Within r²SCAN, the Sc3FeC4/GaN(10-10) interface is found to have an interface energy of 0.72 J m⁻².
R-3m As(0001) on I41/amd ScVO4(101) was studied in r2SCAN+rVV10 (remark: this method failed a lab check: work of separation), where its separation work equals 0.41 J m⁻².
Ba on ZnTe(001) was studied in r2SCAN with HSE06 band edges (remark: this method failed a lab check: a barrier's change between two contacts on one III–V crystal; this method failed a lab check: a barrier's change between two nitrides or other such compounds on Si or Ge), where its φBn equals 0.41 eV and its φBp equals 1.55 eV.
the Nb3Au2/GaP(100) interface was studied in r²SCAN, where its interface energy equals -0.33 J m⁻².
Within HSE, O in place of N at the interface of Al0.25Ga0.75N on GaN(0001) (2.85×10¹⁴ per cm²) is found to have an E(solute at interface) − E(solute in bulk GaN) of 0.02 eV, an E(solute at interface) − E(solute in bulk Al0.25Ga0.75N) of 0.01 eV and an impurity transfer energy from bulk GaN to bulk Al0.25Ga0.75N of 0.01 eV.
a TiS2 contact to monolayer MoS2 was studied in r2SCAN+rVV10 with HSE06 band edges (remark: this method failed a lab check: a barrier's change between two contacts, against spectra), where its φBn equals 1.59 eV and its φBp equals 0.487 eV.
Within r2SCAN with HSE06 band edges, the CuS2/Si(110) interface (remark: this method failed its lab check) is found to have a φBn of 0.65 eV and a φBp of 0.47 eV.
Within r2SCAN+rVV10 with HSE06 band edges, the Pt(111)–BN(0001) (layered boron nitride structure) interface is found to have a φBn of 4.09 eV.
Within r2SCAN+rVV10 with HSE06 band edges, the ZrNBr/WSi2N4 vdW heterojunction is found to have a conduction band offset ΔEc (positive if lower in the bottom layer) of -1.491 eV.
Within r²SCAN, the V3Ir/GaN(10-10) interface is found to have an interface energy of 2.13 J m⁻².
Cmcm NbB(111) on P63/m Si3N4(10-10) was studied in r2SCAN+rVV10 with HSE06 band edges (remark: this method failed a lab check: a barrier's change between two metals on one substrate), where its φBn equals 2.87 eV and its φBp equals 2.92 eV.
ZnSnSb2(110) (I-42d) with a CuInTe2(110) (I-42d) overlayer was studied in r2SCAN+rVV10 with dielectric-dependent hybrid r2SCAN band edges (remark: not checked against measurements), where its valence band offset ΔEv (positive if lower in the substrate) equals -0.31 eV and its conduction band offset ΔEc (positive if lower in the substrate) equals 0.15 eV.